[DFT-PBEsol] HfZrB4 in P6/mmm, no. 191: basal-plane ρλ = 21.16 10⁻¹⁶ Ω m², (ρλ)_c = 26.42 10⁻¹⁶ Ω m², isotropic Poisson ratio (VRH) = 0.133, v_L (polycrystal) = 8.195 km s⁻¹, polycrystalline transverse sound velocity = 5.330 km s⁻¹, Debye characteristic temperature from elastic data = 810.4 K
[DFT-HSE06] rock-salt lanthanum monoxide in Fm-3m, no. 225, +3% biaxial strain in the (001) plane, other dimensions held: calculated bandgap = 0.00 eV; vs experiment: unstrained LaO (NaCl type, Fm-3m): band gap 0 eV (metallic, no gap)
[optB86b-vdW] HfTa4 in C2/m: mean atomic volume = 18.6 Å³ per atom
[DFT-r2SCAN] BaSrSbI in R3m, no. 160: mean atomic volume = 43.3 Å³ per atom
[DFT-r2SCAN] CaSnS2 in P4/mmm, no. 123, on the lattice of CaSnSe2: calculated bandgap = 0.28 eV
[DFT-HSE06] Sc2AlN3 in C2/m, no. 12: ΔE_f = -1.75 eV per atom
[vdW-DF2] YSc2GaO in P4/mmm, no. 123: (ρλ)_c = 12.90 10⁻¹⁶ Ω m²
[DFT-r2SCAN] CaCuAsN in P4/nmm: calculated bandgap = 0.00 eV
[DFT-PBEsol] CaZn2SeO6 in R3, no. 146: VRH shear modulus G = 57.07 GPa, Hill-averaged Young's modulus = 151.5 GPa, elastic stiffness constant C11 = 257.7 GPa, elastic stiffness constant C12 = 132.8 GPa, elastic stiffness constant C13 = 89.12 GPa
[DFT (LDA)] Zr2CrMn2Fe in C2/m, no. 12 (remark: doubtful): magnetic moment per atom = 0.50 μB per atom
[SCAN0] AlBP2 in P3m1, no. 156: calculated minimum direct band gap = 3.041 eV
[evGW@r2SCAN] K5AuBr4 in C2/m, no. 12: calculated bandgap = 6.35 eV